Simulation summary

According to r²SCAN+rVV10, a substrate-free Hf₀.₅Zr₀.₅O₂ film 8 cation layers thick, cut parallel to the (110) plane of the monoclinic P21/c crystal (Hf and Zr on alternating planes, each surface covered with 3 H₂O per 38 Å² cell) (remark: this method missed its lab check) has a surface energy (mean of both faces, relative to the crystal and free H2O at 0 K) of -0.28 J/m^2 and a ΔE per adsorbed H₂O with respect to the clean film (negative when adsorption is favored) of -1.653 eV.
According to RPBE on r²SCAN+rVV10 geometries, one Pt adatom on unsupported monolayer 1H-MoS₂ with both S sites of one vertical column occupied by O (remark: the same calculation in r2SCAN+rVV10 missed its lab check) has an energy at the top of the pass-through barrier, relative to the atom far from the sheet of 2.43 eV and an energy relative to an adatom on the pristine sheet at the transition state for passing through of 4.57 eV.
At the RPBE level, Ti on Co's site in Co (space group Fm-3m) shows a local moment of the impurity atom of -0.7 Bohr magnetons and a change in total magnetic moment due to the defect of -4.3 Bohr magnetons.
At the HISS level, amorphous indium zinc oxide (In:Zn = 2:1 in atomic ratio) with interstitial oxygen (at a site where it rests at charge 0 as a peroxide ion, with O bonded to In at 2.22 Å, In at 2.25 Å, and O bonded to In at 2.22 Å, In at 2.31 Å, Zn at 2.40 Å) (remark: a learned potential made the glass; not checked against measurements, and a related check on crystals missed; a single hole may be bound too weakly; one site in one model) shows a defect correlation energy U_eff of -1.06 eV.
At the HSE06 on r²SCAN+rVV10 geometries level, NaCl-type Al₀.₇₅Sc₀.₂₅N with Ge on 18.8% of cation sites, compensated by 6.25% cation-site vacancies (zero stress, one Al₂₄Sc₁₂Ge₉N₄₈ special quasirandom structure (SQS)) (remark: the same calculation in r2SCAN+rVV10 missed its lab check) shows a relative energy with respect to the wurtzite phase of 219.5 meV per formula unit.
At the LC-ωPBE-D3(BJ)/SMD//B3LYP-D4 level, aqueous H₂O₂ oxidation of the Ge–H bond in the SiGe model cluster GeH(SiH₃)F–H (3 additional explicit water molecules, 1 M etchant, stepwise oxidation) (remark: this method missed its lab check; the change with temperature is unreliable; ωB97M-V's barriers for Ge and SiGe are far above those from measured etch rates) shows a log10 of the Eyring rate constant per bond (s⁻¹) at 80 °C and 1 M etchant of -12.4.
At the r²SCAN ΔSCF on r²SCAN+rVV10 geometries level, an O atom (bonded to O and Al of the surface) of adsorbed atomic O on clean α-Al₂O₃(0001) (adsorbate coverage of 0.73 per nm²) (remark: not checked against measurements) shows an initial-state part of BE(O 1s) − BE(1s of O bonded to 2 H in H₂O gas) of 0.43 eV.
According to transition-state theory on r²SCAN+rVV10, tricarbonyl(trimethylenemethane)ruthenium adsorbed on a full inhibitor layer of butanethiol (bound by BuSH + OH* → C4H9S* + H2O; 3.3 per nm²) on amorphous HfO₂ film surface with an areal OH density of 6.7/nm² (slab cell with a surface area of 1.19 nm²) (remark: not checked against measurements; one patch of a glass that a learned potential made; with estimated vibrations) has an Arrhenius activation energy for molecular desorption (250 °C) of 0.59 eV, a log10 of the desorption prefactor of the molecularly adsorbed species in s⁻¹ at 250 °C of 17.6, a log10(k_des/s⁻¹) for molecular desorption at 150 °C of 10.6, a log10(k_des/s⁻¹) for molecular desorption at 250 °C of 11.9 and a log10(k_des/s⁻¹) for molecular desorption at 350 °C of 12.8.